Calculated properties

Formula	Space group	System	Functional	Remark	Result	observed
Mg₃Hg₂ZnTe₆	Cm	-	r2SCAN	-	atomic volume 33.4 Å³/atom	-
MnVCl4I2	C2/m	-	r2SCAN+rVV10	-	atomic volume 28.2 Å³/atom	-
CrPdP	P-62m	spins up-up-down	HSE06	-	density of states within about 0.2 eV of the Fermi energy 0.313 states/eV per atom; spin polarization near EF 11.09 %; maximum spin magnetic moment on a single atom 3.326 Bohr magnetons	-
Mo2SSe3	Pm	-	r2SCAN+rVV10	-	ρ_calc 6.172 g cm⁻³; mean nearest-neighbor separation 2.479 Å; unit-cell parameter a 5.927 Å; lattice parameter b 3.261 Å; cell length c 6.415 Å; angle β between the conventional lattice vectors a and c 90.07 deg	-
La2Ni4CoSi3	P-4m2	+5.4% shear strain between [100] and [001]	MS1	-	density of states within about 0.2 eV of the Fermi energy 0.726 states/eV per atom; spin polarization near EF -6.22 %; maximum spin magnetic moment on a single atom 1.852 Bohr magnetons	-
AgCu₂MnSe₄	Aem2	-	r2SCAN	-	atomic volume 22.3 Å³/atom	-
zinc hexafluorozirconate (ZnZrF₆)	P-31c	-	OFR2	-	formation energy from the elements -3.17 eV atom⁻¹	-
Tl₂PbBr₄	C2/m	-1.2% strain applied along the [100] axis	HSE06	-	longest Br–X distance (X = first-shell neighbor) 3.705 Å; average strain perpendicular to the loading direction 0.385 %	-
Ba₂ScFeO₆	P4/mmm	P4/mmm-type order, 67% pairs of dissimilar atoms	HSE06	-	total magnetic moment per atom 0.30 μB/atom	-
Th4N2Bi2SO	C222	+1% biaxial strain in the (100) plane	PBEsol	-	atomic volume 23.0 Å³/atom	-
MoFe₂Ge	Ama2	-	r2SCAN	-	atomic volume 13.5 Å³/atom	-
AgInS2	Ama2	-	optPBE-vdW	doubtful: it includes the strain energy of another functional's geometry	energy relative to the Pmn21 ordering -23.18 meV/atom	-
Co3Ni2Cu2	R3m	at 9 GPa	PET-OMat-S (machine-learned potential)	-	atomic volume 10.6 Å³/atom	-
Mg₂ZnBN₃	P6₃/mmc	-2.25% biaxial (0001) strain at constant perpendicular cell length	HSE06	-	calculated band gap Eg 2.21 eV	-
ZnTiPt6	P4/mmm	-	PET-MAD-S 1.6 (machine-learned potential)	without LO-TO splitting	highest-frequency Γ mode without LO–TO splitting 243 1/cm	-
SiNH₆F	R3m	at 2 gigapascals	LDA	-	calculated band gap Eg 4.70 eV	-
γ-titanium aluminide	-	-	EAM (force field)	-	atomic volume 16.7 Å³/atom	-
Sr₂CoGe	R3m	+1% strain applied along the [0001] axis	PBEsol+SOC	-	density of states within about 0.2 eV of the Fermi energy 1.023 states/eV per atom; total energy per atom referenced to zero strain 0.321 meV/atom; uniaxial tensile stress (negative in compression) 0.362 GPa	-
TaIrP	Pnma	-	PET-MAD-S 1.6 (machine-learned potential)	-	incompressibility 253 GPa	-
WNiAl	Cmmm	-	SevenNet-l3i5 (machine-learned potential)	doubtful: it relaxed to a cell whose proportions differ from the given one's by over 8%; without LO-TO splitting	highest-frequency Γ mode without LO–TO splitting 320 1/cm	-
Mg₃Al₂S₅Se	R3	-	LDA	doubtful: it includes the strain energy of another functional's geometry	formation energy from the elements -1.32 eV atom⁻¹	-
vanadium disulfide (VS₂)	P-3m1	in the unit cell of SeS₂	LDA	-	total magnetic moment per atom 0.34 μB/atom	-
B2 nickel titanium	-	-	r2SCAN	-	ρ_calc 6.633 g cm⁻³; mean nearest-neighbor separation 2.588 Å; unit-cell parameter a 2.988 Å; minimum distance from Ni to any other atom 2.588 Å	density = 6.45 g/cm³ (high-temperature phase, Nitinol, near-equiatomic), a = 3.015 Å (B2, 298 K)
TaCo	P2₁/m	-	HSE06	-	density of states within about 0.2 eV of the Fermi energy 0.237 states/eV per atom; mean carrier speed at the Fermi energy 3.308 10⁵ m/s	-